Calculated properties

With GGA-PBE, we obtain for Mg2CdZnO4 in P3m1 (+2.4% biaxial strain in the (11-20) plane) (remark: without LO-TO splitting) a highest-frequency Γ mode without LO–TO splitting of 578 cm-1.

Calculations on CaAuAs in P63/mmc (biaxially strained by +1% in the (10-10) plane) with PET-OMat-S (machine-learned potential) (remark: without LO-TO splitting) yield a highest-frequency Γ mode without LO–TO splitting of 199 cm-1.

With r²SCAN, we obtain for RbCl in Fm-3m (on the lattice of CsCl) (remark: without LO-TO splitting) a highest-frequency Γ mode without LO–TO splitting of 72 cm-1. When unstrained RbCl (NaCl type, Fm-3m) is measured, the zone-centre TO phonon is 120.5 cm⁻¹ (infrared absorption).

Calculations on YSc3AlN5 in R3m with MACE-MPA-0 (machine-learned potential) (remark: without LO-TO splitting) yield a highest-frequency Γ mode without LO–TO splitting of 649 cm-1.

With MACE-MPA-0 (machine-learned potential), we obtain for Ga3AlN2P2 in Cmm2 (biaxially strained by +2.4% in the (001) plane) (remark: without LO-TO splitting) a highest-frequency Γ mode without LO–TO splitting of 435 cm-1.

With SevenNet-0 (machine-learned potential), we obtain for Mg2CdCaTe4 in Cm (remark: without LO-TO splitting) a highest-frequency Γ mode without LO–TO splitting of 241 cm-1.

Calculations on RuCoAl2 in P4mm with MACE-MPA-0 (machine-learned potential) (remark: without LO-TO splitting) yield a highest-frequency Γ mode without LO–TO splitting of 354 cm-1.

Calculations on PbSc2NbO6 in R32 with MACE-MPA-0 (machine-learned potential) (remark: without LO-TO splitting) yield a highest-frequency Γ mode without LO–TO splitting of 691 cm-1.

Calculations on WMoS2Te2 in P-6m2 (-4.5% uniaxial strain along [1-100]) with rev-vdW-DF2 (remark: without LO-TO splitting) yield a highest-frequency Γ mode without LO–TO splitting of 405 cm-1.

With PET-OMat-S (machine-learned potential), we obtain for ScV2CoH6 in Amm2 (remark: without LO-TO splitting) a highest-frequency Γ mode without LO–TO splitting of 1889 cm-1.

Calculations on In2PAs in R3m with MACE-MPA-0 (machine-learned potential) (remark: without LO-TO splitting) yield a highest-frequency Γ mode without LO–TO splitting of 290 cm-1.

Calculations on Pb2MgS2Se in P3m1 (on the lattice of Pb2CdS2Se) with PET-OMAD-S (machine-learned potential) (remark: without LO-TO splitting) yield a highest-frequency Γ mode without LO–TO splitting of 268 cm-1.

With GGA-PBEsol, we obtain for Mg3S2Se in P3m1 (remark: without LO-TO splitting) a highest-frequency Γ mode without LO–TO splitting of 371 cm-1.

Calculations on SnSi4Ge5 in Cm with SevenNet-l3i5 (machine-learned potential) (remark: without LO-TO splitting) yield a highest-frequency Γ mode without LO–TO splitting of 344 cm-1.

With SevenNet-l3i5 (machine-learned potential), we obtain for NaBiHf2O6 in Fm-3m (remark: without LO-TO splitting) a highest-frequency Γ mode without LO–TO splitting of 878 cm-1.

Calculations on WSnS4 in Cmmm with PET-OMat-S (machine-learned potential) (remark: doubtful: it relaxed to a cell whose proportions differ from the given one's by over 8%; without LO-TO splitting) yield a highest-frequency Γ mode without LO–TO splitting of 351 cm-1.